DFT results

crystal  method  remark  thermochemical onset at 0 K [eV]
gas-phase electron-impact dissociative ionization GaH2(NiPr2) + e⁻ → NiPr2⁺ (rearranged) + GaH2 + 2e⁻  r2SCAN-D4//ωB97X-D3(BJ)  not checked against measurements  8.41
gas-phase dissociative electron attachment e⁻ + BHEt2 → BEt2 + H⁻  PBE0-D3(BJ)//ωB97X-D3(BJ)  not checked against measurements  3.63
reaction TiFCl(g) + e⁻ → TiF⁺(g) + Cl⁻(g) + e⁻  ωB97M-V//ωB97X-D3(BJ)  not checked against measurements  8.21
reaction SF3(g) + e⁻ → SF2⁻(g) + F(g)  B2GP-PLYP-D3(BJ)//ωB97X-D3(BJ)  not checked against measurements  0.84